Computed values

| Compound | Space group | Case | Theory | Remark | Substitutional energy [eV] |
|---|---|---|---|---|---|
| TiTaAlC | P-3m1 | Zn substituting for Al, 1 in 8 | PET-MAD-S 1.6 (machine-learned potential) | - | 0.58 |
| rhombohedral AlVC2 | R3m | Ga-on-Al substitution, 1 in 7 | DFT-LDA | doubtful: it includes the strain energy of another functional's geometry | 1.13 |
| MgCu2-type ScNi2 | - | Ca-on-Sc substitution, 1 in 8 | DFT (PBEsol) | - | 1.26 |
| tetragonal YAg2 | I4/mmm | Ta-on-Y substitution, 1 in 9 | DFT-LDA | - | 2.62 |
| trigonal GeSi2C2Sn | P3m1 | In-on-Si substitution (site 2 of 4), 1 in 12 | PET-OMat-S (machine-learned potential) | - | 1.46 |
| WMoO2S2 | P-6m2 | Sb substituting for Mo, under -1% of biaxial strain in the (0001) plane (on the ordered crystal's own axes), 1 in 4 | r2SCAN meta-GGA | doubtful: it includes the strain energy of another functional's geometry | 5.70 |
| monoclinic NbSnS2Se2 | P2/m | P-on-S substitution, 1 in 8 | DFT (PBE) | doubtful: it includes the strain energy of another functional's geometry | 1.39 |
| ThTiB4 | Cmmm | Hf substituting for Th, 1 in 4 | r2SCAN meta-GGA | - | 0.32 |
| trigonal HfZr2CN2 | P-3m1 | B-on-C substitution, 1 in 4 | DFT (PBEsol) | - | 0.95 |
| orthorhombic Mg3SeTe2 | Imm2 | Zn-on-Mg substitution (next to 1 Se and 3 Te), 1 in 15 | PET-OMat-S+D3(BJ) (machine-learned potential) | - | 0.98 |
| cubic Laves phase Mg2La | - | Ag-on-Mg substitution, 1 in 16 | SCAN | doubtful: it includes the strain energy of another functional's geometry | -0.45 |
| trigonal CdHgSSe | P3m1 | P-on-Se substitution, 1 in 9 | SevenNet-l3i5 (machine-learned potential) | - | 1.37 |
| rhombohedral Sc2GaAlO6 | R3 | Si-on-Ga substitution, 1 in 4 | DFT (PBEsol) | - | 0.16 |
| CuPt-ordered GaAlAs2 | - | Sn-on-As substitution (next to 1 Al and 3 Ga), 1 in 14 | PET-MAD-S 1.6 (machine-learned potential) | - | 1.98 |
| monoclinic Sn4Si4C5Ge3 | Pm | N-on-C substitution (next to 2 Si and 2 Sn), 1 in 10 | r2SCAN+rVV10 | doubtful: it includes the strain energy of another functional's geometry | -0.71 |
| Al2AsSb | R3m | Sn substituting for Al (next to 3 As and 1 Sb), 1 in 16 | DFT (PBE) | doubtful: it includes the strain energy of another functional's geometry | 1.17 |
| tetragonal LaHg | P4/mmm | Ga-on-Hg substitution, under +3% of biaxial strain in the (001) plane, 1 in 16 | DFT (PBEsol) | - | 0.02 |
| orthorhombic TiWSi4 | F222 | Ta-on-Ti substitution, 1 in 6 | DFT (PBEsol) | - | 0.71 |
| tetragonal CuCr2Se4 | I4_1/amd | Ti-on-Cr substitution, 1 in 8 | DFT-LDA | - | -2.04 |
| delafossite CuInO2 | - | N-on-O substitution, 1 in 14 | SevenNet-0+D3(BJ) (machine-learned potential) | - | 3.57 |
| SrCo2As2 | I4/mmm | Ni substituting for Co, 1 in 10 | DFT (PBE) | - | -0.07 |
| monoclinic Ge11Si3 | Cm | P-on-Si substitution (site 2 of 3), 1 in 9 | MACE-MPA-0 (machine-learned potential) | - | -0.03 |
| monoclinic Zr3Ge3N8 | C2 | Al-on-Ge substitution (site 2 of 2), 1 in 6 | PET-OMat-S (machine-learned potential) | - | -1.68 |
| hexagonal YNi5 | P6/mmm | Hf-on-Y substitution, 1 in 6 | r2SCAN meta-GGA | doubtful: it includes the strain energy of another functional's geometry | 0.24 |